Simulation summary

When the reaction Al(CH3)(Cp)* → Al(CH3)* + (Cp)* on Al-terminated γ-TiAl(110) is calculated with optB88-vdW//rev-vdW-DF2 (remark: the same calculation in rev-vdW-DF2 missed its lab check), the activation energy from the adsorbed reactant is 0.28 eV.

When MoO2Cl2 adsorbed on a full inhibitor layer of methanethiol (bound by MeSH + OH* → CH3S* + H2O; 4.5 per nm²) on amorphous Al₂O₃ with 7.2×10¹⁴ OH/cm² (1.11 nm² surface unit cell) is calculated with r²SCAN+rVV10 (remark: not checked against measurements; includes a rearrangement of the surface; one patch of a glass that a learned potential made; the slab has a lower form), the energy of molecular adsorption, with negative values meaning bound is -1.14 eV.

We ran r²SCAN on HSE06 geometries on substitutional Mn in silicon (Si) (charge 0, spin 3/2, about C3v symmetry, nucleus: Si with 4 Si at 2.36 to 2.37 Å, 5.94 Å from the atom with the most spin, mean of 6 alike) (remark: may be spin-contaminated) and found that its integrated spin magnetization in the atom's Voronoi volume is -0.020 electrons.

We ran PBEsol ΔSCF on r²SCAN+rVV10 geometries on an S atom (in CH3O3S; bonded to 3 O and C) of reacted MeSO3H (split into CH3O3S (on Hf) and H (on O)) on a-HfO₂ with OH coverage of 6.7 nm⁻² (surface coverage 0.84 nm⁻²) (remark: its lab check passed, but had no case like this; one small patch, and a learned potential made the glass; other products may be lower) and found that its S 2p3/2 core ionization energy (relative to the vacuum level of the surface with no adsorbate, calibrated using one experimental peak) is 172.39 eV.